Simulation summary

Cu2SnP2 (P-3m1), (11-20) face, d_slab = 5.7 Å
functional: optPBE-vdW
remark: doubtful: it includes the strain energy of another functional's geometry
specific surface energy: 0.83 J/m^2

Sr2CN2F2 (P-3m1), (10-11) face, d_slab = 9.6 Å
functional: r²SCAN+SOC
specific surface energy: 0.41 J/m^2

CuAlSTe (Cc), (010) face, d_slab = 15.9 Å
functional: r²SCAN+D3(BJ)+SOC
remark: doubtful: it includes the strain energy of another functional's geometry
specific surface energy: 0.60 J/m^2

layered hexagonal MgMoN2, (11-20) face, d_slab = 7.2 Å
functional: r2SCAN meta-GGA
specific surface energy: 3.34 J/m^2